DFT results

rhombohedral sodium yttrium sulfide(11-20) surface in R-3m, thickness t = 8.0 Å
functional: HSE06@PBE
IP: 5.68 eV

rhombohedral NbSiC2(11-20) surface in R3m, thickness t = 6.4 Å
functional: r2SCAN meta-GGA
EA: 4.03 eV

HfMoSi2C4 in P3m1
functional: LAK
near-Fermi-level density of states (DOS, window half-width ≈ 0.4 eV): 0.230 states/eV per atom

Hf4S2Se3Te3 in P3m1, Nb substituting for Hf (site 3 of 4), 1 in 12
functional: r²SCAN+D3(BJ)
unit cell dimension a: 3.766 Å
lattice parameter c: 25.49 Å
mean distance between the dopant and its 6 nearest neighbours: 2.731 Å
volumetric strain based on volume per atom: -1.190 %

orthorhombic LiAgS(100) surface in Cmcm, thickness t = 6.8 Å
functional: PET-MAD-S 1.6 (machine-learned potential)
surface energy γ: 0.43 J m⁻²

In2AlP2As in P3m1, (11-20) surface, 6.1 Å film
functional: DFT (PBEsol)
calculated energy band gap: 0.51 eV

tetragonal NiCuBaAs2(100) surface in I-4m2, thickness t = 8.4 Å
functional: DFT (PBE)
near-Fermi-level density of states (DOS, window half-width ≈ 0.2 eV): 0.744 states/eV per atom

trigonal TiZrHfSe6 in P312, 2D slab, 1-layer slab
functional: PBE+D3(BJ)
formation enthalpy: -1.14 eV atom⁻¹

hexagonal TaTiSi2 in P-6m2
functional: DFT (PBEsol)
formation enthalpy: -0.45 eV atom⁻¹

trigonal SnHfS4 in P3m1, arsenic atom occupying a sulfur lattice site (site 4 of 4), dopant: As, 6.25%
functional: r²SCAN+rVV10
remark: doubtful
total spin moment per cell: 0.376 μB
highest spin moment of any atom: 0.109 μB

monoclinic Sb4Se3SI4 in Pm
functional: PBE+D3(BJ)
atomic volume: 30.3 Å³/atom

monoclinic GaInAs2 in Cm, germanium atom occupying a gallium lattice site (site 2 of 2), dopant: Ge, 12.5%
functional: PBE+D3(BJ)
calculated E_LUMO − E_HOMO: 0.000 eV

Hf2ZrCN in R3m
functional: DFT (PBE)
near-Fermi-level density of states (DOS, window half-width ≈ 0.4 eV): 0.521 states/eV per atom

monoclinic SnSi5Ge6 in Cm, neutral tin antisite on the silicon site (site 4 of 5), 36-atom simulation cell
functional: DFT (PBE)
calculated width of the largest electronic gap close to EF: 0.314 eV
calculated E_LUMO − E_HOMO: 0.314 eV

tetragonal germanium(001) surface in P43212, 5.3 Å layer with hydrogen surface passivation
functional: DFT (PBEsol)
slab thickness between the outermost non-H nuclei: 3.867 Å
shortest distance between non-H atoms: 2.419 Å

cubic rubidium hexaiodoplatinate in Fm-3m, neutral interstitial copper atom, 36-atom cell, μi = μi(pure element)
functional: DFT (PBEsol)
remark: doubtful
energy of formation: 0.66 eV

face-centered cubic copper(110) surface, thickness t = 19.3 Å
functional: DFT (PBEsol)
vacuum work function: 4.39 eV
experiment: work function = 4.48 eV (fcc, single crystal, (110) face, photoemission)

MoSSe in P-6m2, Cl substituting for S, 1 in 8
functional: PBE+D3(BJ)
unit cell dimension a: 3.219 Å
lattice parameter c: 12.39 Å
mean distance between the dopant and its 3 nearest neighbours: 2.528 Å
volumetric strain based on volume per atom: 0.631 %

tetragonal In3Cu3VTi in P4mm
functional: revPBE
near-Fermi-level density of states (DOS, window half-width ≈ 0.4 eV): 0.727 states/eV per atom

rhombohedral AlScMgO4 in R3m, germanium atom occupying an aluminum lattice site, +0.5% biaxial strain in the (0001) plane (indexed on the ordered cell), 1 in 4
functional: PBE0
calculated width of the largest electronic gap close to EF: 3.392 eV
calculated E_LUMO − E_HOMO: 0.000 eV

monoclinic Al2Sc3N5(100) surface in C2/m, thickness t = 8.8 Å
functional: DFT (PBEsol)
IP: 4.02 eV

monoclinic Al2In3P2As3(010) surface in Cm, thickness t = 4.1 Å
functional: r2SCAN meta-GGA
surface energy γ: 0.59 J m⁻²

monoclinic TiHfCl8 in P2
functional: PBE+D3(BJ)
remark: doubtful
reciprocal of the direction-averaged inverse hole effective mass: 1.904 m0

triclinic Pb3SnBa4S8 in P1
functional: DFT-LDA
formation enthalpy: -1.53 eV atom⁻¹